compound	symmetry	case	functional	remark	result
non-crystalline SiO$_2$ with 4.1 surface OH groups per square nanometer	-	reaction [C4H9O3P]H* + MoOCl4 → [C4H9O3P]MoOCl3* + HCl at a full inhibitor layer of butylphosphonic acid (bound by BuPO3H2 + OH* → PC4H10O3* + H2O; 3.4 per nm²), less one molecule per cell,, surface cell area 1.45 nm², p = 10 Pa	transition-state theory on HSE06-D3(BJ)//r2SCAN+rVV10	not checked against measurements; a chelated product may be lower; from a constrained structure, not a true saddle; one patch of a glass that a learned potential made; the products lie above the transition state; the slab has a lower form; with estimated vibrations	lg(r$_{net}$ / s⁻¹) per site, competing pathways excluded, T = 250 °C -4.4; lg(r$_{net}$ / s⁻¹) per site, competing pathways excluded, T = 400 °C -2.1; lg(r$_{net}$ / s⁻¹) per site, competing pathways excluded, T = 550 °C -1.3
gaseous SiH(OH)3	-	name: trihydroxysilane	ωB97M-V without VV10//ωB97X-D3(BJ)	-	permanent dipole moment 1.58 D
freestanding HfO$_2$ membrane with (011) faces and 8 cation layers, derived from the monoclinic P21/c polymorph	-	pristine surfaces, ε$_{biaxial}$ = -1.5%	r2SCAN+rVV10	not checked against measurements	effective coordination number (ECoN) of cation layer 1, counted from the surface (average of the two surfaces) 5.2; effective coordination number (ECoN) of cation layer 2, counted from the surface (average of the two surfaces) 6.1; effective coordination number (ECoN) of cation layer 3, counted from the surface (average of the two surfaces) 6.8; effective coordination number (ECoN) of cation layer 4, counted from the surface (average of the two surfaces) 6.8
a single Rh adatom at a B step (with a triangular microfacet), with Co in every second site of its edge, of Rh(111)	-	-	transition-state theory on r2SCAN+rVV10 with PBEsol's prefactor	this method missed its lab check on barriers; the added element's arrangement is assumed; the prefactor is assumed, and may be tenfold off; only a scale, as the barrier is under 3 kT	exchange rate per path for step descent at 25 °C 5.7e+11 s⁻¹; exchange rate per path for step descent at 100 °C 7.5e+11 s⁻¹; exchange rate per path for step descent at 250 °C 1e+12 s⁻¹; exchange rate per path for step descent at 400 °C 1.2e+12 s⁻¹
non-crystalline InGaZnO$_4$ carrying 6.9 OH per nm² of surface	-	surface O atom (bonded to Zn and Ga, and to Ta of the adsorbate; 0.2 Å below the adsorbate-free surface's top heavy atom) beside reacted Ta(NMe2)5 (turned into C10H31N5Ta (with H from the slab, on Ga and O)), surface coverage 0.86 nm⁻²	r2SCAN on r2SCAN+rVV10 geometries	one small patch, and a learned potential made the glass; the surface is metastable, as it has a lower form; other products may be lower	Q$_{Bader}$ of O (ground state) -1.25 e; Bader atomic charge q(O) in the core-hole final state, hole charge counted -0.79 e
asymmetric 61.9° grain boundary (1 -5 5)/(-7 -1 1) (Σ17) in CsCl-type NiAl	-	-	r2SCAN meta-GGA	-	area-normalised excess volume 0.40 Å; nearest-neighbor Al-Al distance (shortest) 2.66 Å; shortest Al-Ni contact 2.29 Å; nearest-neighbor Ni-Ni distance (shortest) 2.32 Å
gaseous Ru(PhEt)(C4H6)	-	name: (butadiene)(ethylbenzene)ruthenium	PBE0-D3(BJ)//ωB97X-D3(BJ)	not checked against measurements	IP_vert 6.72 eV; adiabatic ionisation potential (AIP) 6.16 eV
thermal-mode ALD of IrAl, step 1 IrH(PF$_3$)$_4$, step 2 Al(CH$_3$)$_2$Cl, step 3 H$_2$, on the IrAl(110) growth surface with both Al and Ir in the terminating layer	-	doses: 10 Pa for 2 s then 100 Pa for 10 s then 100 Pa for 10 s, with 5 s purges	a mean-field microkinetic model on rev-vdW-DF2 (worse than guessing on published processes)	this model missed its lab check; growth from the precursor alone may be false; no growth of IrAl, with solid AlF3 favoured; that may be false, as this functional puts deposition too far uphill; not yet steady	net Al growth per cycle at 100 °C 0.00 atoms/nm²; net Ir growth per cycle at 100 °C 0.00 atoms/nm²; net Al growth per cycle at 200 °C 0.038 atoms/nm²; net Ir growth per cycle at 200 °C 0.00 atoms/nm²
N-covered Mo(110) at a coverage of 14.3 N atoms/nm², starting from the clean surface	-	reaction NH3(g) → N(surface) + 3/2 H2(g), 0.84 nm² surface cell	r2SCAN+rVV10	this method missed its lab check; a rebuilt layer, which a real surface needn't reach	average reaction energy from zero to this coverage -0.45 eV
elemental silicon (Si)	Fd$\bar{3}$m	uniaxial tension along [100] superimposed on a constant hydrostatic pressure of 4 GPa, other stress components relaxed, stress and strain relative to the hydrostatic state	DFT (PBEsol)	-	true tensile stress σ at ε = 1% 1.25 GPa; true tensile stress σ at ε = 2.5% 3.21 GPa; true tensile stress σ at ε = 5% 6.62 GPa; true tensile stress σ at ε = 7.5% 10.2 GPa; true tensile stress σ at ε = 10% 13.7 GPa; true tensile stress σ at ε = 12.5% 17.2 GPa
w-GaN:In with In at 8.33% of cation sites	-	(0001) film, biaxial strain ε = +1%, one Ga$_{44}$In$_4$N$_{48}$ quasirandom cell, no domain walls	r2SCAN+rVV10	not checked against measurements	elastic stiffness constant C$_{11}$ 331 GPa; elastic stiffness constant C$_{12}$ 120 GPa; elastic stiffness constant C$_{13}$ 95 GPa; elastic stiffness constant C$_{33}$ 361 GPa; elastic stiffness constant C$_{44}$ 93 GPa
gaseous ZrHCl2	-	name: dichlorohydridozirconium	ωB97M-V//ωB97X-D3(BJ)	not checked against measurements	IP_vert 8.01 eV; adiabatic ionisation potential (AIP) 7.66 eV